Task: estimate the r²SCAN result for a free-standing [110] NW (diameter 1.54 nm) of niobium (space group Im-3m) (48 atoms per unit cell) (remark: magnetic here, unlike the bulk, perhaps spuriously; functionals differ widely on its moments; its moments gain little, and may vanish with more k-points).
Answer: largest atomic magnetic moment 0.43 μB, lowest atomic magnetic moment (negative if opposed to the largest) -0.43 μB and net sum of the atomic magnetic moments (per 48-atom cell) 0.04 μB

Task: estimate the TASK result for interstitial O near the interface of SiO2 on 4H-SiC(11-20) (7.4 Å into the 4H-SiC from interface 2, bonded to 1 C + 2 Si at charge +2, bonded to 4 Si at charge -2) (remark: one site in one model; one charge is only metastable; the same calculation in HSE06 missed its lab check).
Answer: transition level above valence band of 4H-SiC (+2/+1) -0.51 eV, transition level above valence band of 4H-SiC (+1/0) -0.05 eV and transition level above valence band of 4H-SiC (0/-1) 3.35 eV

Q: What does HSE06-D3(BJ)//r²SCAN+rVV10 give for the etch step (*O)SiF3 + Cl(g) → *O• + SiClF3(g) (Cl• breaking the last Si-O back bond, from the Si side; once the site has reacted with 2 HF) on α-cristobalite SiO2(101) with an F coverage of 4.9 nm⁻² (surface unit cell of 1.63 nm²) (remark: this method missed its lab check on barriers; semilocal DFT tends to lower or remove radicals' barriers; without the halogen atom's spin-orbit coupling)?
A: The transition-state energy (relative to the separated reactants) is 1.49 eV.

Q: What does r²SCAN give for vacancy-assisted gold migration in tungsten carbide (space group P-6m2) (W-site substitutional–vacancy pair, vacancy also on the W site)?
A: The Bader charge of Au (at the transition state) is -0.03 e, the magnetic moment of Au (at the transition state) is 0 μB, the relaxation volume (at the transition state) is 2.2 Å³, the shortest Au-C distance (at the transition state) is 2.11 Å and the shortest Au-W distance (at the transition state) is 2.54 Å.

Q: What does HISS give for an N vacancy near the interface of Si3N4 on the polar faces of GaN (3.9 Å into the GaN from interface 1, the Ga face, (0001), of GaN against Si3N4) (remark: one site in one model; shallow levels aren't counted)?
A: The stable charge with the Fermi level at the VBM of GaN is 3 e and the stable charge with the Fermi level at the CBM of GaN is -1 e.

Q: What does rev-vdW-DF2 give for the reaction Ti(CH3)Cl3* + H* → Ti(CH3)Cl2* + HCl* on Al-terminated γ-TiAl(110) precovered with 8.8 H per nm² (1.37 nm² cell) (remark: this method missed its lab check on clean surfaces' barriers; only an estimate, as no saddle converged)?
A: The activation barrier from the separately adsorbed reactants is 2.19 eV and the energy of the transition state less that on the clean surface, both relative to the gas is 0.28 eV.

Q: What does r²SCAN give for Ti segregated to a substitutional site at the Σ5 (310)[001] STGB in fcc Cu (1 Ti atom per 0.20 nm² of GB, loaded normal to the GB at 0 K, lateral dimensions fixed, 40-site bicrystal, minimum width 3.6 Å, GB spacing 12 Å, strain relative to the clean bicrystal length, tension positive) (remark: not fully relaxed)?
A: The normal stress (at 21% strain) is 14.2 GPa.

Task: estimate the HSE06 result for fluorine on the nitrogen site paired with manganese on the gallium site in wurtzite gallium nitride (charge +1, spin 5/2, about Cs symmetry, nucleus: Ga with 4 N at 1.92 to 1.96 Å, 3.12 Å from the atom with the most spin, mean of 2 alike).
Answer: quadrupole coupling eQVzz/h of ⁶⁹Ga -6.85 MHz, field-gradient asymmetry η 0.10, net spin on the atom (in its Voronoi cell) 0.008 electrons, net s spin on the atom (in its PAW sphere) 0.002 electrons, net p spin on the atom (in its PAW sphere) 0.003 electrons and net d spin on the atom (in its PAW sphere) 0.002 electrons

Q: What does rev-vdW-DF2 give for the reaction MoO2F2* → MoO2F* + F* on Mo(110) precovered with 10.7 Si per nm² (1.12 nm² cell) (remark: this method missed its lab check on clean surfaces' barriers; the surface itself rearranges; an adsorbed state may be short-lived; no saddle, as the path falls straight to the products)?
A: The energy of the proposed path's top above the adsorbed reactant is 0.07 eV.

Q: What does LC-ωPBE-D3(BJ)/SMD//B3LYP-D4 give for Ge–O bond breaking by H3PO4(aq) in the oxide of SiGe modeled as a Ge(OH)3-OSiH3 cluster (6 extra explicit H2O, [etchant] = 1 M, associative pathway) (remark: this method missed its lab check)?
A: The Gibbs energy of the reactant complex relative to the separated reactants (25 °C) is 25.6 kJ/mol, the Gibbs energy of the first transition state relative to the separated reactants (Ge-O forms, 25 °C) is 47.6 kJ/mol, the Gibbs energy of the first intermediate relative to the separated reactants (adduct, 25 °C) is 29.3 kJ/mol, the Gibbs energy of the second transition state relative to the separated reactants (H transfer, 25 °C) is 43.9 kJ/mol, the Gibbs energy of the second intermediate relative to the separated reactants (adduct, 25 °C) is 42.3 kJ/mol and the Gibbs energy of the third transition state relative to the separated reactants (Ge-O breaks, 25 °C) is 52.8 kJ/mol.

Q: What does HSE06 give for Ca on Hf's site next to Si on Hf's site in monoclinic HfO2 (space group P21/c) (charge -1, spin 1/2, about C1 symmetry, nucleus: Hf with 7 O at 2.02 to 2.33 Å, 3.54 Å from the atom with the most spin) (remark: this charge is never the stable one; the isotropic part lacks core polarization)?
A: The principal ¹⁷⁷Hf hyperfine value (smallest in size) is -8.31 MHz, the principal ¹⁷⁷Hf hyperfine value (middle in size) is -10.1 MHz and the principal ¹⁷⁷Hf hyperfine value (largest in size) is -10.7 MHz.

Q: What does HSE06 give for vanadium (V, which isn't a vacancy) on Al's site in α-Al2O3 (space group R-3c) (charge 0, spin 1, about C3 symmetry, nucleus: O with 4 Al at 1.85 to 1.97 Å, 3.89 Å from the atom with the most spin, mean of 3 alike)?
A: The isotropic ¹⁷O hyperfine coupling a is -0.42 MHz, the axial ¹⁷O hyperfine coupling b (A∥ = a + 2b) is -0.21 MHz, the quadrupole coupling eQVzz/h of ¹⁷O is 2.33 MHz, the field-gradient asymmetry η is 0.46 and the net spin on the atom (in its Voronoi cell) is 0.000 electrons.

Task: estimate the HSE06-D3(BJ)//r²SCAN+rVV10 result for the reaction Y(NMe2)* + F* + HNMe2(g) → Y(NMe2)2* + HF(g) at a top Y atom (originally bonded to 3 O and 3 F) on fluorinated bixbyite Y2O3(111), with 3.1 F per nm² (1.94 nm² cell) (remark: not checked against measurements; a state may be metastable).
Answer: reaction energy of the ligand's uptake 1.95 eV

Q: What does PBE0-D3(BJ)/SMD//B3LYP-D4 give for Si-O scission by OH⁻(aq) in SiF3-OTi(OH)3 (Ti silicate cluster) (3 extra explicit H2O, [etchant] = 1 M, associative pathway) (remark: this method missed its lab check; in ωB97M-V/SMD it lies below a neighboring minimum, so is no barrier from that side; includes the metal's uptake of water; the metal may hold too few waters; forms with a further bridge, which can be much lower, were left out)?
A: The Gibbs energy of the third transition state relative to the separated reactants (H transfer, 25 °C) is -25.9 kJ/mol.

Q: What does PBEsol + harmonic transition-state theory on rescaled r²SCAN geometries and vibrations give for an extra N atom in amorphous TiN (mean over cells, no tunneling) (remark: not checked against measurements; a most stable site has a host atom moved to another place, and a lower one may have been missed; exchange with the host's own atoms wasn't searched, and may be easier; for H in metallic glasses such barriers are mostly above the measured ones; a learned potential made the glass; may be off by several orders of magnitude)?
A: The log10 of the diffusivity in m²/s (25 °C) is -61.6, the log10 of the diffusivity in m²/s (100 °C) is -50.5 and the log10 of the diffusivity in m²/s (400 °C) is -30.8.

Task: estimate the r²SCAN+rVV10 result for one H2 molecule in amorphous Ta3N5 (at one cell's lowest site, centred 2.31 Å from the nearest atom of the undisturbed glass, closest contact H to N 2.12 Å, at rest) (remark: a learned potential made the glass; for the intact gas, which may also react with the glass).
Answer: harmonic wavenumber of the guest with the glass held still (highest mode) 4090 cm-1, harmonic wavenumber of the guest with the glass held still (2nd highest mode) 730 cm-1, harmonic wavenumber of the guest with the glass held still (3rd highest mode) 670 cm-1, harmonic wavenumber of the guest with the glass held still (4th highest mode) 520 cm-1, harmonic wavenumber of the guest with the glass held still (5th highest mode) 480 cm-1 and harmonic wavenumber of the guest with the glass held still (6th highest mode) 410 cm-1